Simulation summary

[r²SCAN+rVV10] hydrogen-terminated Si(001)-2×1 surface with an in-plane strain of −3.0%, neutral Bi atom on Si's site, 2.22 nm² cell (remark: this method missed its lab check; a state is metallic, and so sensitive to the k-mesh; the dopant has lost some of that site's bonds): segregation energy from the ninth atomic layer to the top atomic layer (negative if favourable) = -0.33 eV
[RPBE//r²SCAN+rVV10] 3C-SiC(001)-2×1:H, neutral As atom on Si's site, 1.52 nm² cell (remark: r2SCAN+rVV10 missed its lab check; a carrier lies partly on the slab's underside): segregation energy from the ninth atomic layer to the top atomic layer (negative if favourable) = -0.53 eV, segregation energy from the ninth atomic layer to the third atomic layer (between the dimer rows) (negative if favourable) = 0.20 eV, segregation energy from the ninth atomic layer to the third atomic layer (under a dimer row) (negative if favourable) = 0.31 eV, segregation energy from the ninth atomic layer to the top atomic layer, with that site's H gone to the gas as ½ H2 (negative if favourable) = -2.43 eV
[r²SCAN+rVV10] H-covered Ge(001)-2×1, neutral Se atom on Ge's site, 1.28 nm² cell (remark: this method missed its lab check; includes a rearrangement of the surface): segregation energy from the ninth atomic layer to the top atomic layer (negative if favourable) = -0.93 eV, segregation energy from the ninth atomic layer to the third atomic layer (under a dimer row) (negative if favourable) = -0.65 eV
[RPBE//r²SCAN+rVV10] clean Si(001)-2×1, strained by −1.5% in its plane, neutral As atom on Si's site, 2.29 nm² cell (remark: r2SCAN+rVV10 missed its lab check; a carrier lies partly on the slab's underside; may include the trapping of the dopant's carrier): segregation energy from the ninth atomic layer to the top atomic layer (negative if favourable) = -1.25 eV, segregation energy from the ninth atomic layer to the second atomic layer (negative if favourable) = -0.29 eV, segregation energy from the ninth atomic layer to the third atomic layer (between the dimer rows) (negative if favourable) = -0.10 eV, segregation energy from the ninth atomic layer to the third atomic layer (under a dimer row) (negative if favourable) = -0.27 eV, segregation energy from the ninth atomic layer to the fourth atomic layer (between the dimer rows) (negative if favourable) = -0.13 eV, segregation energy from the ninth atomic layer to the fourth atomic layer (under a dimer row) (negative if favourable) = -0.33 eV